{"compound": "amorphous SiO2 film surface with an areal OH density of 4.1/nm²", "system": "bis(ethylcyclopentadienyl)ruthenium adsorbed on a full inhibitor layer of trimethoxy(phenyl)silane (bound by SiPh(OMe)3 + H* → SiC8H11O2* + CH4O; 2.1 per nm²), less one molecule per cell,, 1.45 nm² cell", "method": "transition-state theory on optB88-vdW//r²SCAN+rVV10", "remark": "not checked against measurements; one patch of a glass that a learned potential made; the reference layer relaxed to a lower form; the slab has a lower form; with estimated vibrations", "Arrhenius activation energy for molecular desorption (250 °C) [eV]": 1.16, "base-10 logarithm of the rate constant for desorption of the intact molecule in s⁻¹ at 150 °C": 4.4, "base-10 logarithm of the rate constant for desorption of the intact molecule in s⁻¹ at 250 °C": 7.1, "base-10 logarithm of the rate constant for desorption of the intact molecule in s⁻¹ at 350 °C": 8.8}
{"compound": "(0001) surface of β-Si3N4 with 6.0 OH and 6.0 NH groups per square nanometre", "system": "3-hexyne adsorbed, 1.50 nm² cell", "method": "transition-state theory on r²SCAN+rVV10", "remark": "not checked against measurements; the slab has a lower form", "Arrhenius activation energy for molecular desorption (250 °C) [eV]": 0.54, "base-10 logarithm of the Arrhenius A factor for non-dissociative desorption in s⁻¹ at 250 °C": 16.9, "base-10 logarithm of the rate constant for desorption of the intact molecule in s⁻¹ at 150 °C": 10.4, "base-10 logarithm of the rate constant for desorption of the intact molecule in s⁻¹ at 250 °C": 11.7, "base-10 logarithm of the rate constant for desorption of the intact molecule in s⁻¹ at 350 °C": 12.5, "base-10 logarithm of the rate constant for desorption of the intact molecule in s⁻¹ at 450 °C": 13.1}
{"compound": "bare W(110)", "system": "MoCl5 adsorbed, 1.13 nm² cell", "method": "transition-state theory on optB88-vdW//r²SCAN+rVV10", "remark": "not checked against measurements; a lower, reacted state exists", "Arrhenius activation energy for molecular desorption (250 °C) [eV]": 5.94, "base-10 logarithm of the rate constant for desorption of the intact molecule in s⁻¹ at 150 °C": -52.5, "base-10 logarithm of the rate constant for desorption of the intact molecule in s⁻¹ at 250 °C": -39.0, "base-10 logarithm of the rate constant for desorption of the intact molecule in s⁻¹ at 350 °C": -29.8, "base-10 logarithm of the rate constant for desorption of the intact molecule in s⁻¹ at 450 °C": -23.2}
{"compound": "amorphous Al2O3 film surface with an areal OH density of 7.2/nm²", "system": "tetraisopropoxohafnium adsorbed, 2.22 nm² cell", "method": "transition-state theory on r²SCAN+rVV10", "remark": "not checked against measurements; includes a surface proton's move; one patch of a glass that a learned potential made; the slab has a lower form", "Arrhenius activation energy for molecular desorption (250 °C) [eV]": 2.69, "base-10 logarithm of the Arrhenius A factor for non-dissociative desorption in s⁻¹ at 250 °C": 22.8, "base-10 logarithm of the rate constant for desorption of the intact molecule in s⁻¹ at 150 °C": -9.3, "base-10 logarithm of the rate constant for desorption of the intact molecule in s⁻¹ at 250 °C": -3.1, "base-10 logarithm of the rate constant for desorption of the intact molecule in s⁻¹ at 350 °C": 1.0, "base-10 logarithm of the rate constant for desorption of the intact molecule in s⁻¹ at 450 °C": 4.0}
{"compound": "clean Ru(0001) surface", "system": "methoxo(methyl)bis(methylcyclopentadienyl)hafnium adsorbed on a full inhibitor layer of butylphosphonic acid (bound by BuPO3H2 → PC4H10O3* + ½ H2; 5.7 per nm²), less one molecule per cell,, 1.57 nm² cell", "method": "transition-state theory on optB88-vdW//r²SCAN+rVV10", "remark": "not checked against measurements; the reference layer relaxed to a lower form; with estimated vibrations", "Arrhenius activation energy for molecular desorption (250 °C) [eV]": 0.97, "base-10 logarithm of the rate constant for desorption of the intact molecule in s⁻¹ at 150 °C": 7.1, "base-10 logarithm of the rate constant for desorption of the intact molecule in s⁻¹ at 250 °C": 9.4, "base-10 logarithm of the rate constant for desorption of the intact molecule in s⁻¹ at 350 °C": 10.9}